First-principles data

At the vdW-DF3-opt2 level, ordered GaAs0.8Sb0.2 in I-4m2 shows a volume of 24 Å³ per atom.
At the MACE-MPA-0 (machine-learned potential) level, Al2NiMo in Fm-3m (under biaxial strain of +1% in the (001) plane) shows a lowest optical phonon at the zone centre (negative if imaginary) of 147.5 cm⁻¹.
According to AM05, AgRbSe in P4/nmm has a mean electron mass of 0.14 electron masses.
At the HSE12s level, ordered LaHf0.5Zr0.5Ge in C2/m shows a volume of 26 Å³ per atom.